DFT results

Crystal	Space group	Case	Functional	Remark	Result
GeSi7	Cm	+0.8% biaxial strain in the (010) plane	DFT (PBEsol)	-	calculated minimum direct band gap 0.752 eV
monoclinic Mo3Se5Te	Cm, monoclinic	-	r2SCAN+D3(BJ)	doubtful: it includes the strain energy of another functional's geometry	ΔEf -0.67 eV per atom
monoclinic Fe2Y2CGe2	C2/m, monoclinic	-	BEEF-vdW	-	V/N 16.3 Å³ per atom
cubic RhThP	F-43m, cubic	-	revM06	-	calculated minimum direct band gap 3.004 eV
rhombohedral ordered W0.5Mo0.5O3	R3m, rhombohedral	-	DFT (PBEsol)	doubtful	hole effective mass mh* harmonically averaged over directions 1.713 m_e
orthorhombic Pt2Mo	Immm, orthorhombic	pressurized to 4 GPa	TM	-	N(E) within ~0.2 eV of EF 0.596 states/eV per atom; Fermi-surface average of vF 5.457 10⁵ m/s
trigonal Zn2CdO3	P3m1, trigonal	+2.25% (10-10) biaxial strain	DFT (r2SCAN)	doubtful: the gap is so narrow that the bands may be crossed or inverted	calculated minimum direct band gap 0.073 eV
monoclinic C2H6Zn	P21/c, monoclinic	pressurized to 4 GPa	DFT-LDA	-	V/N 7.2 Å³ per atom